According to MACE-MPA-0 (machine-learned potential), ordered Sn0.5Ge0.5 (space group I-4m2, #119) has a ΔE_mix vs. I41/amd Sn and I41/amd Ge of 27.63 meV/atom.